Calculated properties

formula; symmetry; case; theory; remark; result
AgCuY; No. 107; -; DFT (PBEsol); -; ΘD (elastic) 254.9 K
In3S4; Fd-3m; -; vdW-DF-cx; doubtful: it includes the strain energy of another functional's geometry; ΔEf -0.60 eV atom⁻¹
Mn2CoZn; F-43m; (110) surface, 4.0 Å film; PBEsol+SOC; -; work function 4.20 eV
PdTi5; No. 123; -; PET-OMat-S (machine-learned potential); -; "arithmetic mean of the Voigt and Reuss shear moduli 44.42 GPa; Young's modulus (Voigt–Reuss–Hill average) 118.0 GPa; elastic tensor component C11 177.9 GPa; elastic tensor component C12 61.19 GPa; elastic tensor component C13 103.2 GPa; elastic tensor component C33 136.3 GPa"
SeTeZr; -; I incorporated on the Se sublattice (ISe) in a sheet, substituted fraction x = 1/12; r2SCAN meta-GGA; -; "cell length a 3.924 Å; thickness excluding van der Waals radii 3.685 Å; avg. dopant–NN distance (3 neighbors) 3.076 Å; relative variation of the area per atom 0.032 %"
AsGaInP; No. 115; Sb incorporated on the P sublattice (SbP) (next to 4 In), substituted fraction x = 1/8; r2SCAN meta-GGA; -; "cell length a 4.108 Å; lattice parameter c 11.71 Å; avg. dopant–NN distance (4 neighbors) 2.735 Å; change in average atomic volume 2.083 %"
As2Pd4Sc (001) surface; No. 136; 6.0 Å thick; r2SCAN meta-GGA; -; work function 4.38 eV
MoS3TeW; No. 160; -; DD-RSH-CAM; -; "computed largest gap near EF 0.783 eV; computed HOMO-LUMO gap 0.783 eV"
BiO2Y2; No. 139; In incorporated on the Y sublattice (InY), substituted fraction x = 1/10; PET-OMat-S (machine-learned potential); -; substitution energy E_sub 4.85 eV
HfPd6Sc; No. 194; neutral Sc antisite on the Pd site (ScPd) (site 2 of 2), 32 atoms per supercell, pure elements as reference; r2SCAN meta-GGA; -; ΔEf 0.66 eV
barium bismuthate; No. 146; Sn incorporated on the Bi sublattice (SnBi) (site 2 of 2), substituted fraction x = 1/8; HSE06 hybrid DFT; -; "computed largest gap near EF 1.303 eV; computed HOMO-LUMO gap 1.162 eV; total spin moment ms of the cell 1 Bohr magnetons; highest spin magnetic moment among all atomic sites 0.152 Bohr magnetons"
VIr5; Cmmm; -; vdW-DF-C09; -; density of states N(E) averaged over approximately EF ± 0.2 eV 0.638 states/eV per atom
CaLaMg6; No. 187; neutral vacant Ca site (VCa), 48-site supercell; r²SCAN-L; -; density of states N(E) averaged over approximately EF ± 0.4 eV 0.716 states/eV per atom
Ba2CaSr; No. 216; -; r²SCAN+SOC; -; density of states N(E) averaged over approximately EF ± 0.4 eV 1.391 states/eV per atom
CaNiGa2; Cmcm; (001) surface, 13.8 Å film; optPBE-vdW; -; density of states N(E) averaged over approximately EF ± 0.2 eV 0.544 states/eV per atom
AuLaSTe; No. 57; I incorporated on the S sublattice (IS), substituted fraction x = 1/8; MACE-MPA-0+D3(BJ) (machine-learned potential); -; substitution energy E_sub 0.85 eV